DFT results

orthorhombic Fe₃Mn₄Mo (Fmmm) | DFT-r2SCAN | calculated density 7.78 g/cm³ | energy relative to competing phases 168 meV/atom | cohesive energy (E_coh) 3.90 eV per atom | DOS at the Fermi level 0.91 per eV per atom
tetragonal Be₂GaMnNi₄ (P4/mmm) | DFT-r2SCAN | calculated density 7.62 g/cm³ | energy relative to competing phases 57 meV/atom | cohesive energy (E_coh) 4.40 eV per atom | DOS at the Fermi level 0.26 per eV per atom
triclinic Ni₂O₅Rh₂ (P1) | r2SCAN+U | calculated density 7.43 g/cm³ | energy relative to competing phases 47 meV/atom
rhombohedral AlFe₅Mo₂O₁₂ (R3) | r2SCAN+U | calculated density 5.49 g/cm³ | energy relative to competing phases 69 meV/atom
cubic BiZn₃ (Pm3̄m) | r2SCAN+rVV10 | calculated density 8.73 g/cm³ | energy relative to competing phases 293 meV/atom | cohesive energy (E_coh) 1.61 eV per atom | DOS at the Fermi level 0.30 per eV per atom
tetragonal SiVZr (P4/nmm) | DFT-r2SCAN | calculated density 5.78 g/cm³ | cohesive energy (E_coh) 5.82 eV per atom | DOS at the Fermi level 0.431 per eV per atom
orthorhombic InO₃Ti (Pbca) | r2SCAN+U | calculated density 5.22 g/cm³ | energy relative to competing phases 35 meV/atom
tetragonal As₃Mn₃Mo (P4/nmm) | r2SCAN+rVV10 | calculated density 7.14 g/cm³ | energy relative to competing phases 178 meV/atom | cohesive energy (E_coh) 3.87 eV per atom | DOS at the Fermi level 0.27 per eV per atom
ScVO3 (Pnma) | r2SCAN+U | calculated density 4.62 g/cm³
rhombohedral B₄Zr₅ (R3̄m) | DFT-r2SCAN | calculated density 6.26 g/cm³ | energy relative to competing phases 22 meV/atom | cohesive energy (E_coh) 6.60 eV per atom | DOS at the Fermi level 0.42 per eV per atom
trigonal Ag₂CaO₅Y₂ (P3m1) | DFT-r2SCAN | calculated density 5.30 g/cm³ | energy relative to competing phases 33 meV/atom | cohesive energy (E_coh) 5.62 eV per atom
orthorhombic CuGaP (Amm2), NM calculation | r2SCAN+rVV10 | calculated density 5.32 g/cm³ | cohesive energy (E_coh) 3.89 eV per atom | DOS at the Fermi level 0.111 per eV per atom
YTi4N5 (C2/m) | DFT-r2SCAN | calculated density 5.56 g/cm³ | energy relative to competing phases 96 meV/atom | cohesive energy (E_coh) 6.53 eV per atom | DOS at the Fermi level 0.37 per eV per atom
Al2W3N6 (Cm) | DFT-r2SCAN | calculated density 10.67 g/cm³ | cohesive energy (E_coh) 6.39 eV per atom
Hf2NbFe (P-3m1) | DFT-r2SCAN | calculated density 11.53 g/cm³ | energy relative to competing phases 59 meV/atom | cohesive energy (E_coh) 5.99 eV per atom | DOS at the Fermi level 0.82 per eV per atom
Sr2MgO2(SO4) (P21) | DFT-r2SCAN | calculated density 3.93 g/cm³ | energy relative to competing phases 141 meV/atom | cohesive energy (E_coh) 5.03 eV per atom
triclinic Mg₂MoO₅ (P1̄) | DFT-r2SCAN | calculated density 4.36 g/cm³ | energy relative to competing phases 51 meV/atom | cohesive energy (E_coh) 5.47 eV per atom
trigonal Ba₂CaRuSb₃ (P3m1) | DFT-r2SCAN | calculated density 5.22 g/cm³ | energy relative to competing phases 122 meV/atom | cohesive energy (E_coh) 3.78 eV per atom | DOS at the Fermi level 0.22 per eV per atom
Pd2HfO5 (P2/m) | DFT-r2SCAN | calculated density 8.31 g/cm³ | energy relative to competing phases 115 meV/atom | cohesive energy (E_coh) 5.22 eV per atom | DOS at the Fermi level 0.19 per eV per atom
rhombohedral copper diselenide (CuSe₂) (R3̄m), NM calculation | r2SCAN+rVV10 | calculated density 6.02 g/cm³ | cohesive energy (E_coh) 3.29 eV per atom | DOS at the Fermi level 0.45 per eV per atom
monoclinic Ba₃InP₄W (P2₁/m) | DFT-r2SCAN | calculated density 5.40 g/cm³ | energy relative to competing phases 95 meV/atom | cohesive energy (E_coh) 4.23 eV per atom | DOS at the Fermi level 0.35 per eV per atom
hexagonal BaBi₃Li₃Sr₂ (P6₃/mcm) | r2SCAN+rVV10 | calculated density 5.82 g/cm³ | cohesive energy (E_coh) 3.07 eV per atom
monoclinic Co₃Pd₂V (C2/m) | DFT-r2SCAN | calculated density 9.57 g/cm³ | energy relative to competing phases 121 meV/atom | cohesive energy (E_coh) 4.54 eV per atom | DOS at the Fermi level 0.64 per eV per atom
MgMn2SbN (P4/mmm) | DFT-r2SCAN | calculated density 5.78 g/cm³ | energy relative to competing phases 15 meV/atom | cohesive energy (E_coh) 3.59 eV per atom | DOS at the Fermi level 0.11 per eV per atom